Computed values

Ta2VO6 in P42/mnm; PBE; calculated highest occupied to lowest unoccupied eigenvalue gap 0.000 eV
Rh2CdPb2Ge in Fmm2; SCAN; density of states within about 0.4 eV of the Fermi energy 0.499 states/eV per atom
GeSi2C2Sn in Cm, (010) surface, 5.2 Å film; PBEsol; WF 5.01 eV
fcc scandium; PBEsol; density of states within about 0.4 eV of the Fermi energy 1.788 states/eV per atom
PdPb2 in No. 140, substitutional gold impurity at the palladium site, 1 out of 8; PBE; density of states within about 0.4 eV of the Fermi energy 0.472 states/eV per atom
W2MoSi6 in No. 21; PBE; unit-cell parameter a 4.613 angstrom; unit-cell parameter b 7.997 angstrom; lattice parameter c 6.633 angstrom
Na4SeS5 in Cm; PBEsol; volume 20.9 Å3/atom
Zn2CdO3(1 0 0) in No. 36, d_slab = 10.2 Å; BLYP+D3(BJ); ionization energy 5.89 eV